At the scalar-relativistic PBE0 level, an isolated pair of neutral Sr and In atoms (lowest electronic state found, head-on collision, by centre-of-mass energy) (remark: not checked against measurements) shows a distance of closest approach (at 1000 eV) of 0.688 Å and a distance of closest approach (at 3000 eV) of 0.4833 Å.
According to scalar-relativistic MP2, an isolated pair of neutral K and Ni atoms (lowest electronic state found, head-on collision, by centre-of-mass energy) (remark: not checked against measurements; far from CCSD(T), as second order isn't enough) has a distance of closest approach (at 10 eV) of 1.334 Å.
According to scalar-relativistic PBE0, an isolated pair of neutral As and Ba atoms (lowest electronic state found, head-on collision, by centre-of-mass energy) (remark: not checked against measurements) has a distance of closest approach (at 1 eV) of 2.090 Å, a distance of closest approach (at 3 eV) of 1.979 Å, a distance of closest approach (at 10 eV) of 1.766 Å, a distance of closest approach (at 30 eV) of 1.509 Å, a distance of closest approach (at 100 eV) of 1.201 Å and a distance of closest approach (at 300 eV) of 0.925 Å.
According to scalar-relativistic PBE0, a single gas-phase pair of neutral Si and Sc atoms (lowest electronic state found, head-on collision, vs. center-of-mass energy) (remark: not checked against measurements) has a distance of closest approach (at 1 eV) of 1.774 Å, a distance of closest approach (at 3 eV) of 1.659 Å, a distance of closest approach (at 10 eV) of 1.438 Å, a distance of closest approach (at 30 eV) of 1.198 Å, a distance of closest approach (at 100 eV) of 0.937 Å and a distance of closest approach (at 300 eV) of 0.668 Å.
At the scalar-relativistic PBE0 level, an isolated pair of neutral Ar and I atoms (lowest electronic state found, head-on collision, by centre-of-mass energy) (remark: not checked against measurements) shows a distance of closest approach (at 1 eV) of 2.485 Å, a distance of closest approach (at 3 eV) of 2.176 Å, a distance of closest approach (at 10 eV) of 1.818 Å, a distance of closest approach (at 30 eV) of 1.488 Å, a distance of closest approach (at 100 eV) of 1.160 Å and a distance of closest approach (at 300 eV) of 0.862 Å.
According to scalar-relativistic MP2, a single gas-phase pair of neutral F and As atoms (lowest electronic state found, head-on collision, vs. center-of-mass energy) (remark: not checked against measurements) has a distance of closest approach (at 1000 eV) of 0.4193 Å.
According to scalar-relativistic LDA, a single gas-phase pair of neutral H and Te atoms (lowest electronic state found, head-on collision, vs. center-of-mass energy) (remark: not checked against measurements) has a distance of closest approach (at 1 eV) of 1.171 Å, a distance of closest approach (at 3 eV) of 1.107 Å, a distance of closest approach (at 10 eV) of 0.967 Å, a distance of closest approach (at 30 eV) of 0.776 Å, a distance of closest approach (at 100 eV) of 0.538 Å and a distance of closest approach (at 300 eV) of 0.3591 Å.
At the scalar-relativistic LDA level, a single gas-phase pair of neutral Ag and Sb atoms (lowest electronic state found, head-on collision, vs. center-of-mass energy) (remark: not checked against measurements) shows a distance of closest approach (at 1000 eV) of 0.718 Å and a distance of closest approach (at 3000 eV) of 0.520 Å.